Computed values

Sc2C (space group P63mc) was studied in HSE06, where its calculated band gap equals 0.00 eV. Within r2SCAN, RhPtBi3Sb (space group C2/m) is found to have a calculated band gap of 0.00 eV. LuBiSe3 (space group C2/m) was studied in DD-r2SCANH with spin-orbit coupling, where its calculated band gap equals 1.41 eV. Within DD-r2SCANH, CaCO3 (space group P212121) is found to have a calculated band gap of 9.63 eV. Within DD-r2SCANH with spin-orbit coupling, B4 MgSe is found to have a calculated band gap of 4.56 eV. Experimentally, MgSe (zinc blende, F-43m) has a band gap of 4.05 eV (300 K). VI2 (space group Fd-3m) was studied in HSE06, where its calculated band gap equals 3.66 eV. Within HSE06, Na3Tl5S8 (space group P422) is found to have a calculated band gap of 2.12 eV. Within HSE06, Cs2CuTaSe4 (space group C2) is found to have a calculated band gap of 2.76 eV. Within an optimally tuned hybrid with spin-orbit coupling, RbLiMoO4 (space group P213) is found to have a calculated band gap of 7.79 eV. TlIO4 (space group I41/a) was studied in HSE06, where its calculated band gap equals 3.76 eV. Within HSE06, Ti3Ir3Bi2Sb (space group P3m1) is found to have a calculated band gap of 1.59 eV. Within HSE06, LaSbO3 (space group P21/c) is found to have a calculated band gap of 2.88 eV. Within GW (G₀W₀@r2SCAN), DySBr (space group Pmmn) (remark: 4f levels left out) is found to have a calculated band gap of 4.64 eV. Within r2SCAN+rVV10, CsLu6SbS11 (space group Pm) is found to have a calculated band gap of 1.68 eV. Within r2SCAN+U, LiGe2VO6 (space group P-1) is found to have a calculated band gap of 0.75 eV. BaAlO(BO3) (space group Pnma) was studied in G0W0 with spin-orbit coupling, where its calculated band gap equals 6.71 eV. K3P11 (space group Pbcn) was studied in HSE06, where its calculated band gap equals 2.75 eV. Within an optimally tuned hybrid with spin-orbit coupling, Tl2ThF6 (space group P-62m) is found to have a calculated band gap of 6.29 eV. Sr3Os2O9 (space group R-3m) was studied in r2SCAN, where its calculated band gap equals 0.00 eV. Within HSE06, Tl2ReCl6 (space group Fm-3m) is found to have a calculated band gap of 2.67 eV. Li2WO4 (space group Fd-3m) was studied in DD-r2SCANH with spin-orbit coupling, where its calculated band gap equals 8.01 eV. Experiment gives Li2WO4 (R-3) an optical gap of 3.5 eV (indirect-transition Tauc fit, Kubelka-Munk Tauc plot). Within PBE0, KBiF4 (space group P21) is found to have a calculated band gap of 7.25 eV. Within an optimally tuned hybrid with spin-orbit coupling, Au3NbTe4 (space group P-43m) is found to have a calculated band gap of 1.53 eV. KAgBr3 (space group Pnma) was studied in HSE06, where its calculated band gap equals 0.00 eV. Within r2SCAN+D4, O (space group R-3) is found to have a calculated band gap of 4.48 eV. RbCaCl3 (space group R-3) was studied in HSE06, where its calculated band gap equals 6.82 eV. Within r2SCAN+D4, AsCl5 (space group Cmm2) is found to have a calculated band gap of 1.61 eV. Within HSE06, Nb2Te2I3Cl3 (space group P-1) is found to have a calculated band gap of 1.64 eV. Within r2SCAN+rVV10, LuTh5Bi3 (space group I4/mmm) is found to have a calculated band gap of 0.00 eV. MgC2O4 (space group P21/c) was studied in HSE06, where its calculated band gap equals 5.45 eV. Within HSE06, ZnAl2SiP4 (space group I-4) is found to have a calculated band gap of 2.02 eV. La4B7C9 (space group Imm2) was studied in PBE, where its calculated band gap equals 0.00 eV.